DFT results

compound  symmetry  case  method  remark  result
wurtzite GaN  P63mc  interstitial H next to interstitial N, net spin 1 μB at charge +1 and 0 μB at charge 0  r2SCAN meta-GGA  -  mass-weighted atomic displacement between the relaxed +1 and 0 charge states 2.29 amu^½ Å; largest shift in atomic position between the relaxed +1 and 0 charge states 0.30 Å
bixbyite In2O3  Ia-3  Au_{In}, 6-fold O-coordinated In site, mean distance 2.18 Å, total magnetic moment 0 μB for q = +2 and 1 μB for q = +1  HSE06 hybrid DFT  one charge is never the lowest (negative U)  mass-weighted atomic displacement between the relaxed +2 and +1 charge states 2.28 amu^½ Å; largest shift in atomic position between the relaxed +2 and +1 charge states 0.27 Å
4H-SiC  P63mc  defect pair of vanadium substituting for silicon and a carbon vacancy, at the hexagonal C site and the quasi-cubic Si site, total magnetic moment 0 μB (charge -1) and 1 μB (charge -2), metastable state of charge -1  DD-r2SCAN  may be a broken-symmetry spin state  mass-weighted atomic displacement between the relaxed -1 and -2 charge states 1.22 amu^½ Å; largest shift in atomic position between the relaxed -1 and -2 charge states 0.13 Å
HfZrO4  Pc  Rh on Hf's site, net spin 1 μB at charge -4 and 0 μB at charge -5, in a metastable form at charge -4  HISS  it has rearranged away from the named sites; one charge is never the lowest (negative U)  mass-weighted atomic displacement between the relaxed -4 and -5 charge states 3.37 amu^½ Å; largest shift in atomic position between the relaxed -4 and -5 charge states 0.26 Å
α-Al2O3  R-3c  Na_{Al}, M_tot = 2 μ_B at q = +2, M_tot = 3 μ_B at q = +1, metastable state at q = +1  DD-r2SCAN  the spin is unsure  mass-weighted atomic displacement between the relaxed +2 and +1 charge states 3.21 amu^½ Å; largest shift in atomic position between the relaxed +2 and +1 charge states 0.44 Å
α-quartz SiO2  P3221  C on Si's site next to interstitial H, net spin 0 μB at charge +1 and 1 μB at charge 0, in a metastable form at charge +1  DD-r2SCAN  it has rearranged away from the named sites; one charge is never the lowest (negative U)  mass-weighted atomic displacement between the relaxed +1 and 0 charge states 2.93 amu^½ Å; largest shift in atomic position between the relaxed +1 and 0 charge states 0.61 Å
monoclinic ZrO2  -  Ga_{Zr}, net magnetization 1 μB (q = 0), 0 μB (q = -1)  r2SCAN meta-GGA  the same atoms are lower as another defect  mass-weighted atomic displacement between the relaxed 0 and -1 charge states 2.38 amu^½ Å; largest shift in atomic position between the relaxed 0 and -1 charge states 0.17 Å
AlN  -  Au_{Al}, net magnetization 3 μB (q = +1), 2 μB (q = 0)  r2SCAN meta-GGA  -  mass-weighted atomic displacement between the relaxed +1 and 0 charge states 2.02 amu^½ Å; largest shift in atomic position between the relaxed +1 and 0 charge states 0.12 Å
Si  -  Zn_{Si}–Zn_{Si} center, net magnetization 1 μB (q = -1), 0 μB (q = -2)  DD-r2SCAN  -  mass-weighted atomic displacement between the relaxed -1 and -2 charge states 0.90 amu^½ Å; largest shift in atomic position between the relaxed -1 and -2 charge states 0.05 Å